Calculated properties

With r2SCAN+rVV10, we obtain for triclinic C₁₁H₁₂N₄O₈Zn₂ (P-1) a mean atoms-in-molecules (AIM) charge on Zn of 1.38 e, a mean atoms-in-molecules (AIM) charge on C of 0.89 e, a mean atoms-in-molecules (AIM) charge on O of -1.25 e, a mean atoms-in-molecules (AIM) charge on N of -1.30 e and a mean atoms-in-molecules (AIM) charge on H of 0.22 e.
With DFT-r2SCAN, we obtain for orthorhombic Al₁₀Cu₂La (Fmmm) a mean atoms-in-molecules (AIM) charge on La of 1.26 e, a mean atoms-in-molecules (AIM) charge on Cu of -1.31 e and a mean atoms-in-molecules (AIM) charge on Al of 0.14 e.
Calculations on hexagonal Sn₄Rh₆La (P-6m2) with DFT-r2SCAN yield a mean atoms-in-molecules (AIM) charge on La of 1.59 e, a mean atoms-in-molecules (AIM) charge on Rh of -0.60 e and a mean atoms-in-molecules (AIM) charge on Sn of 0.50 e.
With DFT-r2SCAN, we obtain for orthorhombic ordered TiGe₁.₅Si₀.₅ (C222₁) a mean atoms-in-molecules (AIM) charge on Ti of 1.27 e, a mean atoms-in-molecules (AIM) charge on Ge of -0.64 e and a mean atoms-in-molecules (AIM) charge on Si of -0.62 e.
With DFT-r2SCAN, we obtain for orthorhombic SnHf₂Y (Cmcm) a mean atoms-in-molecules (AIM) charge on Y of 1.59 e and a mean atoms-in-molecules (AIM) charge on Sn of -2.10 e.
With DFT-r2SCAN, we obtain for CsCu3MnSe4 (P21/m) a mean atoms-in-molecules (AIM) charge on Cs of 0.83 e, a mean atoms-in-molecules (AIM) charge on Cu of 0.41 e, a mean atoms-in-molecules (AIM) charge on Mn of 1.04 e and a mean atoms-in-molecules (AIM) charge on Se of -0.78 e.
With DFT-r2SCAN, we obtain for YbAgS2 (I41/amd) a mean atoms-in-molecules (AIM) charge on Ag of 0.51 e, a mean atoms-in-molecules (AIM) charge on Yb of 1.81 e and a mean atoms-in-molecules (AIM) charge on S of -1.16 e.
With r2SCAN+U, we obtain for orthorhombic Co₃B₇O₁₃Br (F222) a mean atoms-in-molecules (AIM) charge on Co of 1.43 e, a mean atoms-in-molecules (AIM) charge on B of 2.43 e, a mean atoms-in-molecules (AIM) charge on O of -1.59 e and a mean atoms-in-molecules (AIM) charge on Br of -0.68 e.
Calculations on monoclinic VGaI₄ (P2/m) with r2SCAN+U+rVV10 yield a mean atoms-in-molecules (AIM) charge on Ga of 0.74 e, a mean atoms-in-molecules (AIM) charge on V of 1.24 e and a mean atoms-in-molecules (AIM) charge on I of -0.49 e.
With DFT-r2SCAN, we obtain for orthorhombic Cu₃PSe₂S₂ (Pmn2₁) a mean atoms-in-molecules (AIM) charge on Cu of 0.50 e, a mean atoms-in-molecules (AIM) charge on P of 0.78 e, a mean atoms-in-molecules (AIM) charge on Se of -0.45 e and a mean atoms-in-molecules (AIM) charge on S of -0.70 e.
Calculations on Na3AmSb2 (P-3m1) with r2SCAN+rVV10 yield a mean atoms-in-molecules (AIM) charge on Na of 0.78 e, a mean atoms-in-molecules (AIM) charge on Am of 1.26 e and a mean atoms-in-molecules (AIM) charge on Sb of -1.80 e.
Calculations on monoclinic CePb₂F₈ (C2/m) with r2SCAN+rVV10 yield a mean atoms-in-molecules (AIM) charge on Pb of 1.65 e, a mean atoms-in-molecules (AIM) charge on Ce of 2.67 e and a mean atoms-in-molecules (AIM) charge on F of -0.75 e.
Calculations on Pd12InBi3 (P4/mmm) with DFT-r2SCAN yield a mean atoms-in-molecules (AIM) charge on Pd of -0.24 e, a mean atoms-in-molecules (AIM) charge on In of 0.82 e and a mean atoms-in-molecules (AIM) charge on Bi of 0.68 e.
Calculations on monoclinic TaOI₂Br (C2/m) with r2SCAN+rVV10 yield a mean atoms-in-molecules (AIM) charge on Ta of 2.42 e, a mean atoms-in-molecules (AIM) charge on O of -1.19 e, a mean atoms-in-molecules (AIM) charge on I of -0.39 e and a mean atoms-in-molecules (AIM) charge on Br of -0.46 e.
With DFT-r2SCAN, we obtain for BiIn2RuO8 (Cmmm) a mean atoms-in-molecules (AIM) charge on Bi of 2.51 e, a mean atoms-in-molecules (AIM) charge on In of 2.03 e, a mean atoms-in-molecules (AIM) charge on Ru of 2.15 e and a mean atoms-in-molecules (AIM) charge on O of -1.09 e.
Calculations on orthorhombic Pt₃IrNb₁₂ (Pmmm) with DFT-r2SCAN yield a mean atoms-in-molecules (AIM) charge on Nb of 0.72 e, a mean atoms-in-molecules (AIM) charge on Ir of -2.25 e and a mean atoms-in-molecules (AIM) charge on Pt of -2.13 e.
With r2SCAN+rVV10, we obtain for Rb6MoP4 (P63mc) a mean atoms-in-molecules (AIM) charge on Rb of 0.74 e, a mean atoms-in-molecules (AIM) charge on Mo of 1.01 e and a mean atoms-in-molecules (AIM) charge on P of -1.36 e.
Calculations on orthorhombic In₆Pd₅ (Immm) with DFT-r2SCAN yield a mean atoms-in-molecules (AIM) charge on Pd of -0.66 e and a mean atoms-in-molecules (AIM) charge on In of 0.55 e.
With r2SCAN+U, we obtain for CuSeO3 (P-1) a mean atoms-in-molecules (AIM) charge on Cu of 1.28 e, a mean atoms-in-molecules (AIM) charge on Se of 2.08 e and a mean atoms-in-molecules (AIM) charge on O of -1.12 e.
Calculations on monoclinic CdBF₄I (C2/m) with r2SCAN+rVV10 yield a mean atoms-in-molecules (AIM) charge on Cd of 1.18 e, a mean atoms-in-molecules (AIM) charge on B of 2.52 e, a mean atoms-in-molecules (AIM) charge on I of -0.30 e and a mean atoms-in-molecules (AIM) charge on F of -0.85 e.
With DFT-r2SCAN, we obtain for orthorhombic In₃ZnMg₃ (Cmmm) a mean atoms-in-molecules (AIM) charge on Mg of 1.48 e, a mean atoms-in-molecules (AIM) charge on Zn of -1.41 e and a mean atoms-in-molecules (AIM) charge on In of -1.01 e.
With r2SCAN+U, we obtain for α-manganese tetrafluoride a mean atoms-in-molecules (AIM) charge on Mn of 2.26 e and a mean atoms-in-molecules (AIM) charge on F of -0.56 e.
With DFT-r2SCAN, we obtain for Ca2Zn4AlSi3 (P-4m2) a mean atoms-in-molecules (AIM) charge on Ca of 1.39 e, a mean atoms-in-molecules (AIM) charge on Zn of -0.30 e, a mean atoms-in-molecules (AIM) charge on Al of 0.97 e and a mean atoms-in-molecules (AIM) charge on Si of -0.85 e.
Calculations on Rh4Pt3Zn (C2/m) with DFT-r2SCAN yield a mean atoms-in-molecules (AIM) charge on Rh of 0.06 e, a mean atoms-in-molecules (AIM) charge on Pt of -0.28 e and a mean atoms-in-molecules (AIM) charge on Zn of 0.62 e.
Calculations on tetragonal SnRu₂LaP (P4/nmm) with DFT-r2SCAN yield a mean atoms-in-molecules (AIM) charge on La of 1.54 e, a mean atoms-in-molecules (AIM) charge on Ru of -0.56 e, a mean atoms-in-molecules (AIM) charge on Sn of 0.13 e and a mean atoms-in-molecules (AIM) charge on P of -0.54 e.
Calculations on orthorhombic Zn₆AuAg₅ (Cmmm) with DFT-r2SCAN yield a mean atoms-in-molecules (AIM) charge on Ag of -0.28 e, a mean atoms-in-molecules (AIM) charge on Au of -0.81 e and a mean atoms-in-molecules (AIM) charge on Zn of 0.36 e.
Calculations on orthorhombic Pd₂BaSi (Pmmn) with DFT-r2SCAN yield a mean atoms-in-molecules (AIM) charge on Ba of 1.27 e, a mean atoms-in-molecules (AIM) charge on Pd of -0.72 e and a mean atoms-in-molecules (AIM) charge on Si of 0.16 e.
Calculations on C7H3Br2NO5 (P21/c) with r2SCAN+rVV10 yield a mean atoms-in-molecules (AIM) charge on C of 0.41 e, a mean atoms-in-molecules (AIM) charge on H of 0.48 e, a mean atoms-in-molecules (AIM) charge on O of -0.93 e, a mean atoms-in-molecules (AIM) charge on N of 0.31 e and a mean atoms-in-molecules (AIM) charge on Br of 0.00 e.
Calculations on tetragonal Rh₄TiLa₂Sb₃ (P-4m2) with DFT-r2SCAN yield a mean atoms-in-molecules (AIM) charge on La of 1.55 e, a mean atoms-in-molecules (AIM) charge on Ti of 1.26 e, a mean atoms-in-molecules (AIM) charge on Rh of -1.00 e and a mean atoms-in-molecules (AIM) charge on Sb of -0.12 e.
With DFT-r2SCAN, we obtain for monoclinic Ga₇Pd₄La₃ (C2/m) a mean atoms-in-molecules (AIM) charge on La of 1.49 e, a mean atoms-in-molecules (AIM) charge on Pd of -1.00 e and a mean atoms-in-molecules (AIM) charge on Ga of -0.07 e.
Calculations on orthorhombic GaRhRuY₂ (Imm2) with DFT-r2SCAN yield a mean atoms-in-molecules (AIM) charge on Y of 1.61 e, a mean atoms-in-molecules (AIM) charge on Ru of -1.55 e, a mean atoms-in-molecules (AIM) charge on Rh of -1.54 e and a mean atoms-in-molecules (AIM) charge on Ga of -0.14 e.
Calculations on rhombohedral Ga₆Zn₂Cu (R3) with DFT-r2SCAN yield a mean atoms-in-molecules (AIM) charge on Cu of -0.30 e, a mean atoms-in-molecules (AIM) charge on Zn of 0.01 e and a mean atoms-in-molecules (AIM) charge on Ga of 0.05 e.